First-principles data

gaseous ZrF2(NMe2)2, name: bis(dimethylamido)difluorozirconium / binary-encounter-Bethe (BEB) theory on G0W0 levels//ωB97X-D3(BJ) (remark: not checked against measurements) / σ<sub>max</sub> (total electron-impact ionization) 23.3 Å² / position of the maximum in the electron ionisation cross-section 82 eV
gaseous SiF3(dmp), name: (3-dimethylaminopropyl)trifluorosilane / binary-encounter-Bethe (BEB) theory on G0W0 levels//ωB97X-D3(BJ) (remark: this method missed its lab check) / σ<sub>max</sub> (total electron-impact ionization) 21.5 Å²
gaseous SbH, name: antimony monohydride / binary-encounter-Bethe (BEB) theory on G0W0 levels//ωB97X-D3(BJ) (remark: this method missed its lab check) / σ<sub>max</sub> (total electron-impact ionization) 5.84 Å²
gaseous AlMe2(iBu), name: isobutyldimethylaluminium / binary-encounter-Bethe (BEB) theory on G0W0 levels//ωB97X-D3(BJ) (remark: this method missed its lab check) / σ<sub>max</sub> (total electron-impact ionization) 22.0 Å²
gaseous VCl3(OtBu), name: (tert-butoxo)trichlorovanadium / binary-encounter-Bethe (BEB) theory on Hartree-Fock orbitals with an ωB97M-V threshold (remark: not checked against measurements; its ionization threshold is unsure) / σ<sub>max</sub> (total electron-impact ionization) 22.7 Å² / position of the maximum in the electron ionisation cross-section 78 eV
gaseous Si(OH)(OEt), name: ethoxo(hydroxo)silicon / binary-encounter-Bethe (BEB) theory on Hartree-Fock orbitals with an ωB97M-V threshold (remark: this method missed its lab check) / σ<sub>max</sub> (total electron-impact ionization) 11.3 Å²
gaseous SiF2(OMe), name: difluoro(methoxo)silicon / binary-encounter-Bethe (BEB) theory on Hartree-Fock orbitals with an ωB97M-V threshold (remark: this method missed its lab check) / σ<sub>max</sub> (total electron-impact ionization) 8.10 Å²
gaseous Pt(CO)3(NMe3), name: tricarbonyl(trimethylamine)platinum / binary-encounter-Bethe (BEB) theory on G0W0 levels//ωB97X-D3(BJ) (remark: not checked against measurements) / σ<sub>max</sub> (total electron-impact ionization) 27.8 Å² / position of the maximum in the electron ionisation cross-section 80 eV
gaseous Al(NMe3), name: (trimethylamine)aluminium / binary-encounter-Bethe (BEB) theory on G0W0 levels//ωB97X-D3(BJ) (remark: this method missed its lab check) / σ<sub>max</sub> (total electron-impact ionization) 16.6 Å²
gaseous Ru(allyl)2(CO), name: bis(allyl)(carbonyl)ruthenium / binary-encounter-Bethe (BEB) theory on G0W0 levels//ωB97X-D3(BJ) (remark: not checked against measurements) / σ<sub>max</sub> (total electron-impact ionization) 26.2 Å² / position of the maximum in the electron ionisation cross-section 74 eV
gaseous Pt(NH2)(acac), name: (acetylacetonato)(amido)platinum / binary-encounter-Bethe (BEB) theory on G0W0 levels//ωB97X-D3(BJ) (remark: not checked against measurements) / σ<sub>max</sub> (total electron-impact ionization) 26.9 Å² / position of the maximum in the electron ionisation cross-section 76 eV
gaseous SiCl(NH2)3, name: triaminochlorosilane / binary-encounter-Bethe (BEB) theory on Hartree-Fock orbitals with an ωB97M-V threshold (remark: this method missed its lab check) / σ<sub>max</sub> (total electron-impact ionization) 13.3 Å²
gaseous MoBr(CO)4, name: bromotetracarbonylmolybdenum / binary-encounter-Bethe (BEB) theory on G0W0 levels//ωB97X-D3(BJ) (remark: not checked against measurements) / σ<sub>max</sub> (total electron-impact ionization) 21.7 Å² / position of the maximum in the electron ionisation cross-section 79 eV
gaseous GeH2Cl, name: chlorogermyl radical / binary-encounter-Bethe (BEB) theory on G0W0 levels//ωB97X-D3(BJ) (remark: this method missed its lab check) / σ<sub>max</sub> (total electron-impact ionization) 8.09 Å²
gaseous Sn(Me-amd)2, name: bis(N,N'-dimethylacetamidinato)tin / binary-encounter-Bethe (BEB) theory on Hartree-Fock orbitals with an ωB97M-V threshold (remark: this method missed its lab check) / σ<sub>max</sub> (total electron-impact ionization) 32.8 Å²
gaseous GeEt4, name: tetraethylgermane / binary-encounter-Bethe (BEB) theory on Hartree-Fock orbitals with an ωB97M-V threshold (remark: this method missed its lab check) / σ<sub>max</sub> (total electron-impact ionization) 26.3 Å²
gaseous Hf(iPr)(OMe)3, name: isopropyltrimethoxohafnium / binary-encounter-Bethe (BEB) theory on G0W0 levels//ωB97X-D3(BJ) (remark: not checked against measurements) / σ<sub>max</sub> (total electron-impact ionization) 29.0 Å² / position of the maximum in the electron ionisation cross-section 76 eV
gaseous SnCl3(NEtMe), name: trichloro(ethylmethylamido)tin / binary-encounter-Bethe (BEB) theory on Hartree-Fock orbitals with an ωB97M-V threshold (remark: this method missed its lab check) / σ<sub>max</sub> (total electron-impact ionization) 21.8 Å²
gaseous RuCpCl(CO), name: carbonylchloro(cyclopentadienyl)ruthenium / binary-encounter-Bethe (BEB) theory on G0W0 levels//ωB97X-D3(BJ) (remark: not checked against measurements) / σ<sub>max</sub> (total electron-impact ionization) 24.5 Å² / position of the maximum in the electron ionisation cross-section 74 eV
gaseous SnCl3(NHtBu), name: (tert-butylamido)trichlorotin / binary-encounter-Bethe (BEB) theory on G0W0 levels//ωB97X-D3(BJ) (remark: this method missed its lab check) / σ<sub>max</sub> (total electron-impact ionization) 27.2 Å²
gaseous MnF, name: manganese monofluoride / binary-encounter-Bethe (BEB) theory on G0W0 levels//ωB97X-D3(BJ) (remark: not checked against measurements) / σ<sub>max</sub> (total electron-impact ionization) 5.14 Å² / position of the maximum in the electron ionisation cross-section 96 eV
gaseous Ta(NtBu)F2, name: (tert-butylimido)difluorotantalum / binary-encounter-Bethe (BEB) theory on G0W0 levels//ωB97X-D3(BJ) (remark: not checked against measurements) / σ<sub>max</sub> (total electron-impact ionization) 20.7 Å² / position of the maximum in the electron ionisation cross-section 80 eV
gaseous AlMe2Br, name: bromodimethylaluminium / binary-encounter-Bethe (BEB) theory on Hartree-Fock orbitals with an ωB97M-V threshold (remark: this method missed its lab check) / σ<sub>max</sub> (total electron-impact ionization) 12.9 Å²
gaseous Cu(OAc), name: (acetato)copper / binary-encounter-Bethe (BEB) theory on G0W0 levels//ωB97X-D3(BJ) (remark: not checked against measurements) / σ<sub>max</sub> (total electron-impact ionization) 12.0 Å² / position of the maximum in the electron ionisation cross-section 100 eV
gaseous AsH2(OSiMe3), name: (trimethylsiloxy)arsine / binary-encounter-Bethe (BEB) theory on Hartree-Fock orbitals with an ωB97M-V threshold (remark: this method missed its lab check) / σ<sub>max</sub> (total electron-impact ionization) 17.2 Å²
gaseous SeH(NCO), name: hydrido(isocyanato)selenium / binary-encounter-Bethe (BEB) theory on G0W0 levels//ωB97X-D3(BJ) (remark: this method missed its lab check) / σ<sub>max</sub> (total electron-impact ionization) 9.00 Å²
gaseous AlCl3, name: aluminium trichloride / binary-encounter-Bethe (BEB) theory on Hartree-Fock orbitals with an ωB97M-V threshold (remark: this method missed its lab check) / σ<sub>max</sub> (total electron-impact ionization) 11.3 Å²
gaseous SnEt4, name: tetraethyltin / binary-encounter-Bethe (BEB) theory on G0W0 levels//ωB97X-D3(BJ) (remark: this method missed its lab check) / σ<sub>max</sub> (total electron-impact ionization) 29.4 Å²
gaseous SeF, name: selenium monofluoride / binary-encounter-Bethe (BEB) theory on Hartree-Fock orbitals with an ωB97M-V threshold (remark: this method missed its lab check) / σ<sub>max</sub> (total electron-impact ionization) 4.61 Å²
gaseous W(CO)3(PH3), name: tricarbonyl(phosphine)tungsten / binary-encounter-Bethe (BEB) theory on G0W0 levels//ωB97X-D3(BJ) (remark: not checked against measurements) / σ<sub>max</sub> (total electron-impact ionization) 21.6 Å² / position of the maximum in the electron ionisation cross-section 74 eV
gaseous Co(OMe), name: methoxocobalt / binary-encounter-Bethe (BEB) theory on G0W0 levels//ωB97X-D3(BJ) (remark: not checked against measurements; a ground state's spin is unsure; spin-contaminated) / σ<sub>max</sub> (total electron-impact ionization) 9.50 Å² / position of the maximum in the electron ionisation cross-section 92 eV
gaseous GeCl3(OMe), name: trichloro(methoxy)germane / binary-encounter-Bethe (BEB) theory on Hartree-Fock orbitals with an ωB97M-V threshold (remark: this method missed its lab check) / σ<sub>max</sub> (total electron-impact ionization) 15.3 Å²